Calculations on V_O + N near the Al2O3/Al0.25Ga0.75N(0001) interface (Al2O3/Al0.25Ga0.75N interface #2 (N-polar, (000-1)), 1.1 Å on the amorphous Al2O3 side) with HISS (remark: one site in one model; the defect moves or rebonds away from this site; not checked against measurements) yield an E_bind of N (isolated-atom reference, positive = stable against loss of the atom), same charge +1 with and without the atom of 5.39 eV, an E_bind of N (isolated-atom reference, positive = stable against loss of the atom), same charge 0 with and without the atom of 6.11 eV, an E_bind of N (isolated-atom reference, positive = stable against loss of the atom), same charge -1 with and without the atom of 8.01 eV, an energy cost of removing the bound N as a free atom with E_F at mid-gap of Al0.25Ga0.75N of 6.11 eV and an E_bind(N) (isolated-atom reference, exothermic positive, E_F = E_CBM of Al0.25Ga0.75N) of 8.01 eV. With HSE06, we obtain for an O vacancy with added N near the interface of amorphous Al2O3 on amorphous InGaZnO4 (0.2 Å into the amorphous InGaZnO4 from interface 1) (remark: one site in one model; a lower structure may be missing; the defect moves or rebonds away from this site; includes a wider rearrangement of the stack; its depth differs with its charge; not checked against measurements) an energy released on binding a free N atom, with the Fermi level at the valence-band maximum of amorphous InGaZnO4 of 9.63 eV and a N binding energy with E_F at midgap of a-InGaZnO4 (free-atom reference, positive = bound) of 5.70 eV. With r²SCAN+rVV10, we obtain for an O vacancy with added N near the interface of amorphous Al2O3 on SnO(001) (2.7 Å into the SnO from interface 1) (remark: one site in one model; includes a wider rearrangement of the stack; a lower state of another sort isn't counted; not checked against measurements) a binding energy relative to an isolated N atom (positive if bound) with the Fermi level at the valence band maximum of SnO of 4.36 eV, an energy cost of removing the bound N as a free atom with E_F at mid-gap of SnO of 4.36 eV and an E_bind(N) (isolated-atom reference, exothermic positive, E_F = E_CBM of SnO) of 4.36 eV.